First-principles data

Q: What does r2SCAN+rVV10, from the elastic constants give for β-SrCN$_{2}$ in R$\bar{3}$m?
A: The polycrystalline longitudinal sound velocity is 5.00 km/s, the v$_{t}$ (polycrystal) is 1.79 km/s and the Θ$_{D}$ (elastic) is 176 K.